Computed values

B32 CdLi, relaxed using the r2SCAN functional; LAK + Boltzmann transport with a constant relaxation time (remark: the same calculation in r2SCAN missed its lab check on Hall coefficients for a constant mean free path); ordinary low-field Hall coefficient RH at 295 K (negative for electrons) 0.977 ×10⁻¹⁰ m³/C
intermediate in the gas-phase exchange of ligands between WOCl₄ and AlH₃ to give WH(O)Cl₃ and AlH₂Cl, spin multiplicity 1, containing both the breaking and the forming bonds; PW6B95-D3(BJ)//ωB97X-D3(BJ) (remark: not checked against measurements); enthalpy at 298 K with respect to the infinitely separated reactants -102.3 kJ/mol
Cu₂O(100) slab with 5.6 bridge-bonded OH per nm² (native Cu oxide model), reaction HfI4 → HfI3* + I* (with one of the surface's OH pulled off it and onto the Hf in the product's settled form), A = 1.43 nm² per cell; r2SCAN+rVV10 (remark: this method missed its lab check on barriers; a lower path may exist; the saddle covers only part of the step); ETS − E(separated reactants) -1.59 eV
amorphous SiO₂ surface bearing 4.1 OH groups per nm², tricarbonyl(trimethylenemethane)ruthenium adsorbed on a full inhibitor layer of HCOOH (bound by HCOOH + OH* → CHO2* + H2O; 4.1 per nm²), A = 1.45 nm² per cell; transition-state theory on optB88-vdW//r2SCAN+rVV10 (remark: not checked against measurements; one patch of a glass that a learned potential made; the slab has a lower form; with estimated vibrations); base-10 logarithm of the rate constant for desorption of the intact molecule in s⁻¹ at 150 °C 10.6; base-10 logarithm of the rate constant for desorption of the intact molecule in s⁻¹ at 250 °C 12.0; base-10 logarithm of the rate constant for desorption of the intact molecule in s⁻¹ at 350 °C 12.9
SiH2I2 adsorbed on Si-terminated tetragonal MoSi2(112) precovered with 16.9 Si per nm², 1.24 nm² cell; rev-vdW-DF2 (remark: this method missed its lab check on clean surfaces; the surface itself rearranges; the layer rearranges into a lower form than its reference; the layer has a lower arrangement that the search missed); energy of adsorption (negative = exothermic) -0.67 eV; adsorption energy relative to that on the clean surface (positive = destabilized) -0.04 eV
aqueous cleavage of the Ge-S bond of Ge(OH)3-SGeH3 (a cluster model of sulfur-passivated germanium) by HCl, alternative to the most favorable pathway found, direct with no intermediate adduct, 3 additional explicit H₂O, 1 M preformed etchant complex; ωB97M-V/SMD//B3LYP-D4 (remark: this method missed its lab check); Gibbs free energy barrier at 25 °C (largest rise from the reactants or any preceding minimum) 79.3 kJ/mol
clean (101̄0)-oriented InN surface, reaction Sc (adatom) + In (top layer) → Sc (top layer) + In (adatom) (an adatom's exchange into the top layer), A = 1.61 nm² per surface cell; transition-state theory on rev-vdW-DF2//r2SCAN+rVV10 (remark: not checked against measurements); log₁₀ of the first-order rate constant for barrier crossing at 400 °C, in s⁻¹ 11.0; log₁₀ of the first-order rate constant for barrier crossing at 550 °C, in s⁻¹ 11.3; log₁₀ of the first-order rate constant for barrier crossing at 700 °C, in s⁻¹ 11.6
bare monoclinic HfO2(-111), C atom (bonded to 2 H, C and Zn) of intact adsorbed ZnEt2, coverage 0.76 per nm²; r2SCAN on r2SCAN+rVV10 geometries; ground-state q_Bader(C) -0.31 e; q_Bader(C) with the core hole (hole charge included) -1.15 e; number of electrons gained by the adsorbate on core-hole formation from Bader analysis, which overestimates the charge transfer 0.18
isolated system of one neutral manganese atom and one neutral copper atom, zero of energy at infinitely separated atoms, lowest electronic state obtained; scalar-relativistic LDA (remark: not checked against measurements); E_int at R = 0.25 Å 7786.2 eV; E_int at R = 0.3 Å 5027.6 eV; E_int at R = 0.35 Å 3429.0 eV; E_int at R = 0.4 Å 2422.0 eV; E_int at R = 0.45 Å 1665.8 eV; E_int at R = 0.5 Å 1163.1 eV
bare Pd(111), C atom (in C3H9Si; bonded to 3 H and Si; one of 3 alike) of the adsorbed product of the step SiMe3(NMe2) → SiMe3* + NMe2*, coverage 0.95 per nm²; r2SCAN ΔSCF on r2SCAN+rVV10 geometries (remark: not checked against measurements; the product may have lower forms); C 1s binding energy plus the adsorbate-free surface's work function, minus the 1s binding energy of C bonded to 3 H and one Si in gas-phase Me3SiNMe2 -1.04 eV; initial-state C 1s binding-energy shift vs. C bound to 3 H and Si in gas-phase (dimethylamino)trimethylsilane, after adding the adsorbate-free substrate's work function 1.17 eV; C 1s XPS shift, final-state part (ref. C bonded to 3 H and 1 Si in SiMe3(NMe2) gas, Φ of adsorbate-free surface added) -2.21 eV
otherwise hydrogen-terminated Si(001) 2x1 surface with rebonded SB-type steps, reaction SiH3* + H* → SiH2* + H2(g) (elimination from an adsorbed fragment; the group's H leaves with the other site's H) at two neighbouring rebonded atoms at a step's foot (Si-SiH3 and Si-H), A = 4.73 nm² per surface cell; r2SCAN+rVV10 (remark: not checked against measurements); ΔE‡ 3.01 eV; reverse barrier from the adsorbed products 1.84 eV
gas-phase dissociative ionization e⁻ + AlMe(NCO) → AlMe + NCO⁺ + 2 e⁻; B2GP-PLYP-D3(BJ)//ωB97X-D3(BJ) (remark: not checked against measurements); thermochemical threshold Eth(0 K) 15.63 eV
clean monoclinic ZrO₂(1̄11) surface, O atom (in OH; bonded to H, and to Zr of the surface; accepting an H bond from O) of reacted H2O (split into OH (on Zr) and H (on O)), surface coverage 0.75 nm⁻²; PBEsol ΔSCF on r2SCAN+rVV10 geometries (remark: its lab check passed, but had no case like this; other products may be lower); O 1s XPS binding energy referred to the vacuum level of the surface before adsorption and calibrated to a single measured peak 535.96 eV; ΔBE(O 1s) vs. the substrate peak 0.63 eV
InHCl + Cl⁻ channel of DEA to gaseous InHCl₂; ωB97M-V//ωB97X-D3(BJ) (remark: not checked against measurements); thermochemical threshold Eth(0 K) 0.37 eV
free-standing monolayer 1T-PtSe₂ with one Pt vacancy and one adsorbed Co atom; r2SCAN+rVV10 (remark: not checked against measurements; may not be converged; a trap on the path costs more to leave; from below, a trap on the path costs more to leave); out-of-plane diffusion barrier across the sheet from the top side, from the landing site 0.09 eV; penetration barrier from below, relative to the landing site 2.68 eV
H-covered Co(0001) (1 ML, fcc sites), reaction SiMe3(NMe2) → SiMe3* + NMe2* (with further changes of bonds; SiMe3(NMe2) = (dimethylamino)trimethylsilane), supercell area 0.84 nm², p_gas = 10 Pa; transition-state theory on r2SCAN+rVV10 (remark: this method missed its lab check on sticking probabilities; another reaction may be faster; with estimated vibrations); log10 of the prefactor of the reaction from the adsorbed state in s⁻¹ at 250 °C 12.7; log10 of the first-order rate constant for reaction of the adsorbed species, in s⁻¹, at 250 °C -10.5